[SCAN+rVV10] rutile-type RuO2: D(E) averaged from about 0.4 eV below to about 0.4 eV above E_F = 0.565 states/eV per atom
[PBEsol+SOC] Lu2NbVCo8 (P-4m2), 1 + 1 superlattice: D(E) averaged from about 0.4 eV below to about 0.4 eV above E_F = 1.416 states/eV per atom, maximum local spin moment = 0.828 μB, magnitude of the largest atomic orbital magnetic moment = 0.031 μB
[PET-OMat-S (machine-learned potential)] Ti4GeBCP (#156), 1/1 superlattice: Hill shear modulus = 96.83 GPa, Young's modulus (Voigt–Reuss–Hill average) = 239.0 GPa, maximum phonon frequency at Γ (simulation cell) = 606.6 cm^-1, polycrystalline Poisson's ratio ν (Hill average) = 0.234, polycrystalline longitudinal sound velocity = 7.553 km/s, polycrystalline transverse sound velocity = 4.449 km/s
[OFR2] AgCo2 (#139): magnetic moment = 1.1 μB per atom
[r2SCAN meta-GGA] Mo3Mg (Pm-3n): mean atomic volume = 16 Å³/atom
[HISS+SOC] ZrSnS2Te2 (Cm): computed band-gap energy = 0.0 eV
[GGA-PBEsol] GdGa2 (P6/mmm): magnetic moment = 2.4 μB per atom
[GGA-PBEsol] Al4PtNi (#59), 2/2 superlattice: mean atomic volume = 16 Å³/atom
[GGA-PBEsol] GaScGeTe (#11), 2/2 superlattice: D(E) averaged from about 0.4 eV below to about 0.4 eV above E_F = 0.402 states/eV per atom
[rSCAN] Cd2HgMgSe4 (#82), 1/1 superlattice: mean atomic volume = 28 Å³/atom
[HSE06 hybrid DFT] FeCoPt6 (Fm-3m), 1 + 1 superlattice: magnetic moment = 1.0 μB per atom
[OFR2] Ga2Cu3NiHf2 (#156): D(E) averaged from about 0.4 eV below to about 0.4 eV above E_F = 0.441 states/eV per atom
[r2SCAN meta-GGA] AgHf2N (#194): mean atomic volume = 16 Å³/atom
[GGA-PBEsol] Pt2Ag3Ti3 (#166), 2/2 superlattice: mean atomic volume = 16 Å³/atom
[HSE06 hybrid DFT] CuLaBaS3 (#11): lattice parameter a = 8.800 Å, unit cell dimension b = 4.122 Å, c-axis lattice parameter = 8.900 Å, density ρ = 4.591 g cm⁻³, average nearest-neighbor distance = 2.666 Å, cell angle beta (conventional cell) = 102.3 °
[HSE06 hybrid DFT] Cu2GeTeSe2 (#36): computed band-gap energy = 0.8 eV
[PET-OMat-S (machine-learned potential)] PbSnCo2Mn2Zr2 (#115), 1/1 superlattice (remark: not the ground state): mean atomic volume = 16 Å³/atom
[r2SCAN+rVV10] PtMnSe2S2 (#8), 1/1 superlattice: density ρ = 6.549 g cm⁻³, average nearest-neighbor distance = 2.417 Å, lattice parameter a = 12.53 Å, unit cell dimension b = 3.566 Å, c-axis lattice parameter = 6.131 Å, cell angle beta (conventional cell) = 119.0 °
[r2SCAN meta-GGA] GaInAl2Mn4 (#123), 1/1 superlattice (remark: doubtful): mean atomic volume = 15 Å³/atom
[LAK] Pt4La (#139): ΔE_f = -0.6 eV per atom
[HSE06 hybrid DFT] stannite CdCu2GeS4: ΔE_f = -0.5 eV per atom
[SevenNet-0 (machine-learned potential)] SnPb3O (#221): ΔE_f = -0.3 eV per atom
[r2SCAN meta-GGA] Ti2Pd2SiGe (Pmn21): ΔE_f = -0.8 eV per atom
[r2SCAN meta-GGA] Au2Ni2ZrHfSi4 (#115), 1/1 superlattice: mean atomic volume = 15 Å³/atom